Simulation summary

wurtzite GaN (P63mc), -0.5% biaxial strain in the (0001) plane
functional: PBEsol+D3(BJ)
ΔE vs. the undeformed cell: 0.699 meV/atom
⟨σ∥⟩ (tension positive): -2.021 GPa